Relaxed structures from a DFT study of SiMe3Cl adsorbed on bare Cu(110)

They can include metastable forms and reference structures, such as a clean host or a free molecule. Learned potentials proposed many of the starting structures, and made any amorphous part.

A slab (C3ClCu72H9Si), relaxed in r2SCAN+rVV10 with the first 24 atoms held:
86
Lattice="10.07 0 0 0 10.6809 0 0 0 27" pbc="T T F"
Cu 1.259 1.78 5
Cu 3.776 1.78 5
Cu 6.294 1.78 5
Cu 8.811 1.78 5
Cu 1.259 5.34 5
Cu 3.776 5.34 5
Cu 6.294 5.34 5
Cu 8.811 5.34 5
Cu 1.259 8.901 5
Cu 3.776 8.901 5
Cu 6.294 8.901 5
Cu 8.811 8.901 5
Cu 0 0 6.259
Cu 2.518 0 6.259
Cu 5.035 0 6.259
Cu 7.553 0 6.259
Cu 0 3.56 6.259
Cu 2.518 3.56 6.259
Cu 5.035 3.56 6.259
Cu 7.553 3.56 6.259
Cu 0 7.121 6.259
Cu 2.518 7.121 6.259
Cu 5.035 7.121 6.259
Cu 7.553 7.121 6.259
Cu 1.26 1.779 7.509
Cu 3.776 1.779 7.51
Cu 6.296 1.776 7.505
Cu 8.81 1.776 7.504
Cu 1.26 5.342 7.509
Cu 3.776 5.342 7.509
Cu 6.293 5.34 7.507
Cu 8.813 5.34 7.507
Cu 1.26 8.902 7.511
Cu 3.776 8.902 7.511
Cu 6.296 8.905 7.506
Cu 8.81 8.905 7.504
Cu 0 0 8.758
Cu 2.519 0 8.759
Cu 5.036 0 8.757
Cu 7.553 0.001 8.8
Cu 0.003 3.56 8.754
Cu 2.518 3.561 8.757
Cu 5.034 3.56 8.755
Cu 7.553 3.559 8.752
Cu 0.001 7.122 8.756
Cu 2.519 7.121 8.759
Cu 5.036 7.122 8.756
Cu 7.553 7.121 8.751
Cu 1.264 1.787 10.063
Cu 3.773 1.787 10.063
Cu 6.294 1.783 10.054
Cu 8.815 1.784 10.052
Cu 1.262 5.338 10.064
Cu 3.775 5.337 10.064
Cu 6.291 5.335 10.058
Cu 8.816 5.335 10.057
Cu 1.263 8.896 10.067
Cu 3.775 8.896 10.067
Cu 6.295 8.904 10.064
Cu 8.812 8.903 10.06
Cu 0.023 0.004 11.182
Cu 2.52 0.002 11.203
Cu 5.016 0.007 11.181
Cu 0.001 3.56 11.198
Cu 2.519 3.562 11.205
Cu 5.036 3.56 11.199
Cu 7.554 3.566 11.19
Cu 0.003 7.114 11.191
Cu 2.519 7.115 11.204
Cu 5.036 7.112 11.193
Cu 7.552 7.108 11.175
Cu 7.554 0.002 11.261
H 8.832 7.945 13.308
H 5.778 8.365 13.333
Cl 7.692 0.409 13.64
C 8.888 8.218 14.372
C 5.823 8.614 14.4
H 9.855 8.698 14.536
H 5.011 9.312 14.613
Si 7.477 9.329 14.822
H 8.854 7.293 14.954
H 5.647 7.693 14.964
C 7.576 9.941 16.572
H 8.533 10.428 16.767
H 6.779 10.654 16.788
H 7.476 9.101 17.266

A slab (C3ClCu72H9Si), relaxed in r2SCAN+rVV10 with the first 24 atoms held:
86
Lattice="10.07 0 0 0 10.6809 0 0 0 27" pbc="T T F"
Cu 1.259 1.78 5
Cu 3.776 1.78 5
Cu 6.294 1.78 5
Cu 8.811 1.78 5
Cu 1.259 5.34 5
Cu 3.776 5.34 5
Cu 6.294 5.34 5
Cu 8.811 5.34 5
Cu 1.259 8.901 5
Cu 3.776 8.901 5
Cu 6.294 8.901 5
Cu 8.811 8.901 5
Cu 0 0 6.259
Cu 2.518 0 6.259
Cu 5.035 0 6.259
Cu 7.553 0 6.259
Cu 0 3.56 6.259
Cu 2.518 3.56 6.259
Cu 5.035 3.56 6.259
Cu 7.553 3.56 6.259
Cu 0 7.121 6.259
Cu 2.518 7.121 6.259
Cu 5.035 7.121 6.259
Cu 7.553 7.121 6.259
Cu 1.259 1.779 7.511
Cu 3.776 1.779 7.51
Cu 6.296 1.776 7.506
Cu 8.809 1.776 7.505
Cu 1.259 5.339 7.509
Cu 3.776 5.339 7.509
Cu 6.293 5.34 7.507
Cu 8.812 5.34 7.507
Cu 1.259 8.902 7.51
Cu 3.776 8.901 7.51
Cu 6.295 8.904 7.504
Cu 8.81 8.904 7.504
Cu -0.001 0 8.759
Cu 2.518 0 8.759
Cu 5.035 0 8.756
Cu 7.552 -0.001 8.801
Cu -0.001 3.559 8.757
Cu 2.517 3.56 8.759
Cu 5.035 3.559 8.755
Cu 7.553 3.559 8.753
Cu 0.002 7.12 8.755
Cu 2.517 7.119 8.757
Cu 5.033 7.12 8.755
Cu 7.553 7.121 8.753
Cu 1.262 1.785 10.068
Cu 3.773 1.786 10.065
Cu 6.293 1.777 10.065
Cu 8.811 1.778 10.062
Cu 1.26 5.342 10.065
Cu 3.773 5.344 10.064
Cu 6.291 5.346 10.059
Cu 8.815 5.344 10.059
Cu 1.261 8.894 10.063
Cu 3.771 8.892 10.062
Cu 6.292 8.896 10.051
Cu 8.814 8.897 10.052
Cu 0.001 3.564 11.194
Cu 2.518 3.565 11.204
Cu 5.035 3.57 11.191
Cu 7.55 3.571 11.181
Cu -0.001 7.12 11.198
Cu 2.517 7.118 11.205
Cu 5.035 7.121 11.199
Cu 7.553 7.115 11.19
Cu 0.021 10.678 11.184
Cu 2.518 10.678 11.201
Cu 5.013 10.671 11.177
Cu 7.55 10.677 11.26
H 5.339 1.946 13.309
H 8.319 2.836 13.36
Cl 7.711 10.249 13.629
C 5.403 1.656 14.364
C 8.354 2.589 14.431
H 4.73 0.81 14.519
H 9.38 2.296 14.664
Si 7.148 1.24 14.823
H 5.04 2.498 14.961
H 8.115 3.499 14.988
C 7.303 0.624 16.568
H 6.635 10.461 16.749
H 8.324 0.307 16.786
H 7.039 1.42 17.27

A slab (C3ClCu72H9Si), relaxed in r2SCAN+rVV10 with the first 24 atoms held:
86
Lattice="10.07 0 0 0 10.6809 0 0 0 27" pbc="T T F"
Cu 1.259 1.78 5
Cu 3.776 1.78 5
Cu 6.294 1.78 5
Cu 8.811 1.78 5
Cu 1.259 5.34 5
Cu 3.776 5.34 5
Cu 6.294 5.34 5
Cu 8.811 5.34 5
Cu 1.259 8.901 5
Cu 3.776 8.901 5
Cu 6.294 8.901 5
Cu 8.811 8.901 5
Cu 0 0 6.259
Cu 2.518 0 6.259
Cu 5.035 0 6.259
Cu 7.553 0 6.259
Cu 0 3.56 6.259
Cu 2.518 3.56 6.259
Cu 5.035 3.56 6.259
Cu 7.553 3.56 6.259
Cu 0 7.121 6.259
Cu 2.518 7.121 6.259
Cu 5.035 7.121 6.259
Cu 7.553 7.121 6.259
Cu 1.259 1.779 7.512
Cu 3.776 1.78 7.51
Cu 6.296 1.776 7.506
Cu 8.809 1.776 7.506
Cu 1.259 5.339 7.509
Cu 3.776 5.339 7.509
Cu 6.293 5.34 7.507
Cu 8.812 5.34 7.507
Cu 1.259 8.902 7.51
Cu 3.776 8.901 7.509
Cu 6.295 8.904 7.504
Cu 8.81 8.904 7.504
Cu 2.518 0 8.759
Cu 5.035 0 8.755
Cu 7.552 -0.001 8.801
Cu 10.069 0 8.759
Cu -0.001 3.558 8.757
Cu 2.517 3.56 8.759
Cu 5.035 3.558 8.755
Cu 7.552 3.559 8.754
Cu 0.002 7.119 8.755
Cu 2.516 7.119 8.757
Cu 5.033 7.119 8.754
Cu 7.553 7.12 8.753
Cu 1.262 1.785 10.068
Cu 3.773 1.786 10.065
Cu 6.293 1.776 10.065
Cu 8.81 1.778 10.063
Cu 1.26 5.342 10.065
Cu 3.773 5.343 10.064
Cu 6.291 5.345 10.059
Cu 8.815 5.342 10.059
Cu 1.261 8.893 10.063
Cu 3.771 8.891 10.061
Cu 6.292 8.895 10.051
Cu 8.814 8.897 10.051
Cu 0.001 3.562 11.195
Cu 2.518 3.565 11.205
Cu 5.034 3.569 11.191
Cu 7.55 3.571 11.184
Cu -0.001 7.12 11.199
Cu 2.517 7.118 11.205
Cu 5.035 7.12 11.198
Cu 7.553 7.115 11.19
Cu 0.021 10.678 11.183
Cu 2.516 10.677 11.199
Cu 5.014 10.67 11.175
Cu 7.55 10.674 11.261
H 5.039 1.61 13.315
H 7.856 2.873 13.36
Cl 7.736 10.243 13.635
C 5.145 1.292 14.359
C 7.925 2.644 14.434
H 4.612 0.346 14.478
H 8.983 2.512 14.671
Si 6.929 1.134 14.826
H 4.65 2.045 14.98
H 7.55 3.514 14.98
C 7.161 0.552 16.574
H 8.215 0.383 16.799
H 6.617 10.304 16.754
H 6.782 1.306 17.269

A slab (C3ClCu72H9Si), relaxed in r2SCAN+rVV10 with the first 24 atoms held:
86
Lattice="10.07 0 0 0 10.6809 0 0 0 27" pbc="T T F"
Cu 1.259 1.78 5
Cu 3.776 1.78 5
Cu 6.294 1.78 5
Cu 8.811 1.78 5
Cu 1.259 5.34 5
Cu 3.776 5.34 5
Cu 6.294 5.34 5
Cu 8.811 5.34 5
Cu 1.259 8.901 5
Cu 3.776 8.901 5
Cu 6.294 8.901 5
Cu 8.811 8.901 5
Cu 0 0 6.259
Cu 2.518 0 6.259
Cu 5.035 0 6.259
Cu 7.553 0 6.259
Cu 0 3.56 6.259
Cu 2.518 3.56 6.259
Cu 5.035 3.56 6.259
Cu 7.553 3.56 6.259
Cu 0 7.121 6.259
Cu 2.518 7.121 6.259
Cu 5.035 7.121 6.259
Cu 7.553 7.121 6.259
Cu 1.26 1.781 7.509
Cu 3.777 1.781 7.509
Cu 6.294 1.781 7.508
Cu 8.812 1.78 7.507
Cu 1.26 5.341 7.509
Cu 3.777 5.341 7.511
Cu 6.297 5.344 7.506
Cu 8.81 5.344 7.504
Cu 1.26 8.901 7.508
Cu 3.777 8.9 7.511
Cu 6.296 8.898 7.505
Cu 8.81 8.898 7.504
Cu 0.003 0.002 8.754
Cu 2.521 0.002 8.757
Cu 5.036 0.002 8.756
Cu 7.553 0 8.754
Cu 0.001 3.561 8.753
Cu 2.52 3.559 8.758
Cu 5.037 3.562 8.757
Cu 7.554 3.561 8.756
Cu 0.002 7.121 8.754
Cu 2.518 7.121 8.757
Cu 5.038 7.12 8.758
Cu 7.554 7.121 8.8
Cu 1.264 1.777 10.064
Cu 3.777 1.779 10.066
Cu 6.292 1.779 10.062
Cu 8.816 1.777 10.059
Cu 1.265 5.334 10.063
Cu 3.776 5.335 10.067
Cu 6.296 5.343 10.061
Cu 8.815 5.343 10.061
Cu 1.266 8.911 10.059
Cu 3.777 8.909 10.063
Cu 6.294 8.903 10.054
Cu 8.815 8.906 10.051
Cu 0.003 0 11.197
Cu 2.521 0.002 11.205
Cu 5.038 0.001 11.199
Cu 7.554 0.005 11.191
Cu 0.005 3.553 11.187
Cu 2.519 3.555 11.205
Cu 5.035 3.56 11.196
Cu 7.554 3.552 11.187
Cu 0.024 7.129 11.171
Cu 2.523 7.125 11.196
Cu 5.018 7.122 11.183
Cu 7.56 7.123 11.261
H 8.094 4.191 13.332
H 0.391 6.017 13.353
Cl 7.387 7.5 13.64
C 7.831 4.421 14.376
C 0.196 6.315 14.391
H 6.746 4.356 14.472
H 0.523 7.349 14.515
Si 8.476 6.1 14.817
H 8.286 3.649 15.002
H 0.819 5.679 15.027
C 8.098 6.589 16.569
H 7.028 6.527 16.775
H 8.427 7.609 16.771
H 8.616 5.921 17.262

A slab (C3ClCu72H9Si), relaxed in r2SCAN+rVV10 with the first 24 atoms held:
86
Lattice="10.07 0 0 0 10.6809 0 0 0 27" pbc="T T F"
Cu 1.259 1.78 5
Cu 3.776 1.78 5
Cu 6.294 1.78 5
Cu 8.811 1.78 5
Cu 1.259 5.34 5
Cu 3.776 5.34 5
Cu 6.294 5.34 5
Cu 8.811 5.34 5
Cu 1.259 8.901 5
Cu 3.776 8.901 5
Cu 6.294 8.901 5
Cu 8.811 8.901 5
Cu 0 0 6.259
Cu 2.518 0 6.259
Cu 5.035 0 6.259
Cu 7.553 0 6.259
Cu 0 3.56 6.259
Cu 2.518 3.56 6.259
Cu 5.035 3.56 6.259
Cu 7.553 3.56 6.259
Cu 0 7.121 6.259
Cu 2.518 7.121 6.259
Cu 5.035 7.121 6.259
Cu 7.553 7.121 6.259
Cu 1.259 1.779 7.509
Cu 3.777 1.779 7.508
Cu 6.294 1.779 7.509
Cu 8.812 1.779 7.507
Cu 1.259 5.34 7.506
Cu 3.777 5.34 7.511
Cu 6.294 5.34 7.506
Cu 8.812 5.342 7.505
Cu 1.259 8.9 7.507
Cu 3.777 8.899 7.511
Cu 6.295 8.9 7.508
Cu 8.812 8.899 7.508
Cu 2.518 0.001 8.758
Cu 5.035 0 8.758
Cu 0 3.558 8.756
Cu 2.519 3.557 8.758
Cu 5.035 3.557 8.758
Cu 7.553 3.559 8.755
Cu 0.002 7.12 8.767
Cu 2.517 7.12 8.759
Cu 5.037 7.12 8.759
Cu 7.551 7.12 8.768
Cu 0 10.679 8.757
Cu 7.553 10.679 8.757
Cu 1.26 1.776 10.064
Cu 3.777 1.778 10.064
Cu 6.293 1.776 10.063
Cu 8.812 1.773 10.06
Cu 1.262 5.335 10.059
Cu 3.777 5.333 10.066
Cu 6.292 5.335 10.058
Cu 8.812 5.34 10.059
Cu 1.263 8.907 10.059
Cu 3.777 8.909 10.063
Cu 6.291 8.906 10.061
Cu 8.812 8.903 10.065
Cu 2.518 0.001 11.204
Cu 5.036 0.001 11.204
Cu 7.554 3.55 11.19
Cu -0.001 3.551 11.193
Cu 2.517 3.555 11.2
Cu 5.037 3.555 11.2
Cu 0.009 7.129 11.198
Cu 2.528 7.124 11.188
Cu 5.025 7.124 11.189
Cu 7.545 7.129 11.201
Cu 0.001 10.68 11.2
Cu 7.553 10.68 11.2
H 7.219 6.101 13.078
H 0.449 6.216 13.107
H 8.938 3.754 13.724
H 7.332 7.651 13.972
H 0.211 7.754 13.995
C 7.312 6.563 14.079
C 0.304 6.67 14.105
H 6.407 6.289 14.627
H 1.214 6.459 14.671
C 8.926 4.058 14.781
Si 8.861 5.911 14.884
H 8.056 3.594 15.251
H 9.825 3.655 15.253
Cl 8.822 6.481 16.876

A slab (C3ClCu72H9Si), relaxed in rev-vdW-DF2 with the first 24 atoms held:
86
Lattice="10.204 0 0 0 10.8229 0 0 0 27.3591" pbc="T T F"
Cu 1.276 1.804 5.066
Cu 3.826 1.804 5.066
Cu 6.378 1.804 5.066
Cu 8.928 1.804 5.066
Cu 1.276 5.411 5.066
Cu 3.826 5.411 5.066
Cu 6.378 5.411 5.066
Cu 8.928 5.411 5.066
Cu 1.276 9.019 5.066
Cu 3.826 9.019 5.066
Cu 6.378 9.019 5.066
Cu 8.928 9.019 5.066
Cu 0 0 6.342
Cu 2.551 0 6.342
Cu 5.102 0 6.342
Cu 7.653 0 6.342
Cu 0 3.607 6.342
Cu 2.551 3.607 6.342
Cu 5.102 3.607 6.342
Cu 7.653 3.607 6.342
Cu 0 7.216 6.342
Cu 2.551 7.216 6.342
Cu 5.102 7.216 6.342
Cu 7.653 7.216 6.342
Cu 1.276 1.804 7.611
Cu 3.827 1.803 7.612
Cu 6.38 1.8 7.606
Cu 8.927 1.801 7.606
Cu 1.277 5.413 7.61
Cu 3.827 5.413 7.611
Cu 6.377 5.412 7.609
Cu 8.93 5.412 7.609
Cu 1.276 9.02 7.612
Cu 3.827 9.02 7.613
Cu 6.38 9.023 7.608
Cu 8.927 9.023 7.608
Cu 0 0 8.868
Cu 2.551 0 8.873
Cu 5.103 0 8.872
Cu 7.654 0.001 8.915
Cu 0.002 3.609 8.868
Cu 2.553 3.61 8.871
Cu 5.101 3.609 8.869
Cu 7.653 3.608 8.867
Cu 0 7.218 8.869
Cu 2.552 7.216 8.874
Cu 5.103 7.218 8.871
Cu 7.653 7.217 8.867
Cu 1.282 1.814 10.192
Cu 3.824 1.812 10.195
Cu 6.376 1.807 10.184
Cu 8.93 1.81 10.183
Cu 1.279 5.409 10.195
Cu 3.826 5.411 10.196
Cu 6.375 5.41 10.191
Cu 8.932 5.408 10.19
Cu 1.279 9.014 10.198
Cu 3.824 9.014 10.2
Cu 6.38 9.023 10.198
Cu 8.929 9.023 10.2
Cu 0.023 0.012 11.321
Cu 5.081 0.003 11.33
Cu 0.001 3.608 11.348
Cu 5.104 3.609 11.348
Cu 7.653 3.615 11.339
Cu 0 7.207 11.341
Cu 5.103 7.213 11.344
Cu 7.656 7.206 11.332
Cu 2.552 0.004 11.35
Cu 7.657 0.006 11.407
Cu 2.553 3.611 11.354
Cu 2.551 7.21 11.354
H 9.864 8.869 13.569
H 6.855 8.043 13.681
Cl 7.541 0.516 13.814
C 9.812 9.203 14.619
C 6.823 8.351 14.742
H 0.311 10.041 14.743
H 5.8 8.689 14.961
Si 8.074 9.69 15.075
H 10.151 8.369 15.254
H 7.036 7.461 15.356
C 7.953 10.385 16.804
H 8.647 0.403 16.941
H 6.935 10.737 17.021
H 8.21 9.607 17.541

A slab (C3ClCu72H9Si), relaxed in vdW-DF2 with the first 24 atoms held:
86
Lattice="10.6168 0 0 0 11.2608 0 0 0 28.4661" pbc="T T F"
Cu 1.327 1.877 5.271
Cu 3.981 1.877 5.271
Cu 6.636 1.877 5.271
Cu 9.289 1.877 5.271
Cu 1.327 5.63 5.271
Cu 3.981 5.63 5.271
Cu 6.636 5.63 5.271
Cu 9.289 5.63 5.271
Cu 1.327 9.384 5.271
Cu 3.981 9.384 5.271
Cu 6.636 9.384 5.271
Cu 9.289 9.384 5.271
Cu 0 0 6.599
Cu 2.655 0 6.599
Cu 5.308 0 6.599
Cu 7.963 0 6.599
Cu 0 3.753 6.599
Cu 2.655 3.753 6.599
Cu 5.308 3.753 6.599
Cu 7.963 3.753 6.599
Cu 0 7.508 6.599
Cu 2.655 7.508 6.599
Cu 5.308 7.508 6.599
Cu 7.963 7.508 6.599
Cu 1.327 1.876 7.926
Cu 3.981 1.877 7.925
Cu 6.638 1.875 7.921
Cu 9.288 1.874 7.922
Cu 1.327 5.631 7.925
Cu 3.981 5.631 7.925
Cu 6.635 5.63 7.923
Cu 9.291 5.63 7.923
Cu 1.327 9.384 7.927
Cu 3.981 9.384 7.926
Cu 6.638 9.387 7.922
Cu 9.288 9.388 7.923
Cu 0 -0.001 9.219
Cu 2.654 0 9.22
Cu 5.308 0 9.212
Cu 0.001 3.754 9.22
Cu 2.653 3.756 9.221
Cu 5.308 3.755 9.219
Cu 7.964 3.754 9.218
Cu 2.654 7.505 9.223
Cu 5.309 7.508 9.218
Cu 7.963 7.508 9.215
Cu 10.616 7.509 9.22
Cu 7.963 0 9.258
Cu 1.33 1.886 10.625
Cu 3.974 1.889 10.621
Cu 6.635 1.88 10.616
Cu 9.292 1.876 10.62
Cu 1.327 5.629 10.629
Cu 3.98 5.627 10.628
Cu 6.634 5.625 10.624
Cu 9.293 5.627 10.625
Cu 1.332 9.376 10.628
Cu 3.977 9.376 10.626
Cu 6.634 9.389 10.629
Cu 9.289 9.389 10.629
Cu 0.026 0.001 11.768
Cu 2.654 0.003 11.787
Cu 5.282 0.011 11.754
Cu 7.958 0.005 11.826
Cu 2.653 3.757 11.795
Cu 5.309 3.752 11.79
Cu 7.963 3.754 11.784
Cu 10.615 3.752 11.79
Cu 0.001 7.506 11.784
Cu 2.655 7.501 11.795
Cu 5.309 7.5 11.782
Cu 7.961 7.5 11.77
H 5.416 9.473 14.217
H 8.294 8.242 14.297
Cl 8.067 0.386 14.554
C 5.512 9.765 15.266
C 8.374 8.515 15.355
H 4.927 10.676 15.419
H 9.429 8.7 15.574
Si 7.311 10.014 15.744
H 8.046 7.654 15.946
H 5.069 8.97 15.875
C 7.499 10.577 17.53
H 6.925 0.226 17.719
H 8.544 10.776 17.774
H 7.134 9.799 18.208
